{"formula": "Si on the Hf sublattice at the 180° domain boundary on (100) in polar orthorhombic HfO2 (Pca2_1, No. 29)", "case": "tetragonal pattern reversed, polar layers in register, charge 0, defect at (0, 0, 0) in the non-polar parent cell, one defect per 51 Å² of wall, wall moving with O crossing the cation plane", "xc": "LDA on r2SCAN+rVV10 geometries", "remark": "not checked against measurements", "barrier for the same area of wall without the defect [eV]": 0.124}